Simulation summary

r2SCAN+rVV10 gives RuO4 adsorbed on a full inhibitor layer of butyltrihydroxysilane (bound by Si(nBu)(OH)3 → SiC4H11O3* + H*; 2.8 per nm²) on methylated amorphous SiO2 with 2.8 Si-CH3/nm² and 1.4 OH/nm² (model of SiOCH) (1.45 nm² supercell) (remark: one patch of a glass that a learned potential made; the slab may have a lower form) a closest approach of the molecule's Ru to any inhibitor O atom of 3.05 angstrom, a z-position of the precursor Ru relative to the top heavy atom of the undisturbed layer of -0.6 angstrom and a net Bader charge on the adsorbed molecule of -0.04 e.